{"compound": "(101) surface of α-cristobalite SiO₂ with 4.9 Q³ silanols/nm²", "system": "band of the bend of OH bonded to Ta (mixed with the antisymmetric Ta-O stretch of OH bonded to Ta; the 3rd highest in wavenumber of 3 such; one mode per cell) at the reacting site before the step Ta-O-H* + HfCl4 → Ta-O-HfCl3* + HCl (earlier: TaCl5 binds at O-H and loses Cl as HCl, then H2O replaces the grafted group's Cl with OH, releasing HCl (four times)), 1.6 nm² cell", "method": "DFT-PBEsol", "remark": "not checked against measurements", "integrated IR absorption intensity per cell, polarised along the surface normal [km/mol]": 15}